- barium hexafluorotitanate (R-3m, rhombohedral): DFT-LDA ΔH_f -3.9 eV atom⁻¹
- MgSO₄·H₂O (C2/c, monoclinic): r2SCAN meta-GGA ΔH_f -1.8 eV atom⁻¹; vs experiment: formation enthalpy = -1602.1 kJ/mol for MgSO4(H2O) (kieserite, 298 K)
- LaAu (Cmcm, orthorhombic): DFT (PBEsol) ΔH_f -0.8 eV atom⁻¹
- KBe₂F₅ (P321, trigonal): r2SCAN meta-GGA ΔH_f -3.4 eV atom⁻¹
- strontium pyrotantalate (Imma, orthorhombic): r2SCAN meta-GGA ΔH_f -3.3 eV atom⁻¹
- Mg2HfCo4B4 (I4/mmm): r2SCAN meta-GGA ΔH_f -0.3 eV atom⁻¹
- Ca₃Pb₂Bi₂O₁₂ (R-3, rhombohedral): r²SCAN+rVV10 ΔH_f -1.8 eV atom⁻¹
- Zr6Pd11 (C2/m): r2SCAN meta-GGA ΔH_f -0.8 eV atom⁻¹
- Li₃Mg₂SbTe₂ (I-4m2, tetragonal): r2SCAN meta-GGA ΔH_f -1.0 eV atom⁻¹
- PdAuTe₂ (P4/mmm, tetragonal): r²SCAN+rVV10 ΔH_f 0.0 eV atom⁻¹
- tripotassium sodium disulfate (P-3m1, trigonal): r2SCAN meta-GGA ΔH_f -2.0 eV atom⁻¹
- ZrO(TeO₃) (P2₁/c, monoclinic): r²SCAN+D4 ΔH_f -2.4 eV atom⁻¹
- Na₂PdAs₂ (Cmcm, orthorhombic): r2SCAN meta-GGA ΔH_f -0.5 eV atom⁻¹
- sodium yttrium sulfide (R-3m, rhombohedral): r2SCAN meta-GGA ΔH_f -2.1 eV atom⁻¹
- Li₁₁Rh₇Pt₄Ga₂₂ (C2/m, monoclinic): r2SCAN meta-GGA ΔH_f -0.6 eV atom⁻¹
- bismuth triborate (P3c1, trigonal): r2SCAN meta-GGA ΔH_f -2.2 eV atom⁻¹